First-principles data

B2 rhodium aluminide in Pm-3m, cubic
functional: r²SCAN + Boltzmann transport with electron-phonon scattering
remark: this method missed its lab check
intrinsic (phonon-limited) resistivity ρ at 295 K: 4.10 uOhm cm
electron mean free path at 295 K, ρλ/ρph: 42.3 nm

Heusler Cu2HfAl in Fm-3m
functional: PBEsol + Boltzmann transport
remark: the same calculation in r2SCAN missed its lab check
intrinsic (phonon-limited) resistivity ρ at 295 K: 13.3 uOhm cm
intrinsic (phonon-limited) resistivity ρ at 373 K: 17.0 uOhm cm
intrinsic (phonon-limited) resistivity ρ at 673 K: 31.1 uOhm cm

L12 VRh3
functional: PBEsol + Boltzmann transport with electron-phonon scattering
remark: the same calculation in r2SCAN missed its lab check
intrinsic (phonon-limited) resistivity ρ at 295 K: 10.2 uOhm cm
electron mean free path at 295 K, ρλ/ρph: 8.86 nm

cubic LaIn3 in Pm-3m, cubic
functional: PBEsol + Boltzmann transport with electron-phonon scattering
remark: the same calculation in r2SCAN missed its lab check
intrinsic (phonon-limited) resistivity ρ at 295 K: 16.1 uOhm cm
electron mean free path at 295 K, ρλ/ρph: 7.50 nm

B2 ScCd in Pm-3m, cubic
functional: RPBE + Boltzmann transport with electron-phonon scattering
remark: the same calculation in r2SCAN missed its lab check
intrinsic (phonon-limited) resistivity ρ at 295 K: 19.3 uOhm cm
electron mean free path at 295 K, ρλ/ρph: 6.20 nm

tetragonal HfVSi in P4/nmm, tetragonal
functional: r²SCAN + Boltzmann transport with electron-phonon scattering
remark: this method missed its lab check
phonon-limited electrical resistivity along a at 295 K: 12.2 uOhm cm
electron-phonon resistivity at 295 K along [001]: 27.9 uOhm cm
electron-phonon resistivity ρe-ph at 295 K (inverse of the orientationally averaged conductivity): 15.1 uOhm cm
electron mean free path at 295 K, ρλ/ρph: 11.0 nm

cubic YSn3
functional: r²SCAN + Boltzmann transport
remark: this method missed its lab check; the phonons aren't converged; the mean free path is too short for Boltzmann transport to be reliable
intrinsic (phonon-limited) resistivity ρ at 295 K: 28.0 uOhm cm
intrinsic (phonon-limited) resistivity ρ at 373 K: 35.2 uOhm cm
intrinsic (phonon-limited) resistivity ρ at 673 K: 61.8 uOhm cm

hexagonal SrPd5 in P6/mmm, hexagonal
functional: RPBE + Boltzmann transport
remark: the same calculation in r2SCAN missed its lab check
phonon-limited electrical resistivity along a at 295 K: 24.0 uOhm cm
electron-phonon resistivity at 295 K along [001]: 18.5 uOhm cm
phonon-limited electrical resistivity at 295 K, averaged over directions: 21.8 uOhm cm

cubic ScNi2In in Fm-3m, cubic
functional: r²SCAN + Boltzmann transport with electron-phonon scattering
remark: this method missed its lab check
intrinsic (phonon-limited) resistivity ρ at 295 K: 14.7 uOhm cm
electron mean free path at 295 K, ρλ/ρph: 6.26 nm

cubic PtAg3 in Pm-3m, cubic
functional: RPBE + Boltzmann transport with electron-phonon scattering
remark: the same calculation in r2SCAN missed its lab check
intrinsic (phonon-limited) resistivity ρ at 295 K: 3.15 uOhm cm
electron mean free path at 295 K, ρλ/ρph: 35.5 nm

cubic Li2AgSn in F-43m, cubic
functional: PBEsol + Boltzmann transport with electron-phonon scattering
remark: the same calculation in r2SCAN missed its lab check
intrinsic (phonon-limited) resistivity ρ at 295 K: 8.43 uOhm cm
electron mean free path at 295 K, ρλ/ρph: 14.2 nm

half-Heusler MgAuSn in F-43m
functional: r²SCAN + Boltzmann transport with electron-phonon scattering
remark: this method missed its lab check
intrinsic (phonon-limited) resistivity ρ at 295 K: 7.35 uOhm cm
electron mean free path at 295 K, ρλ/ρph: 16.3 nm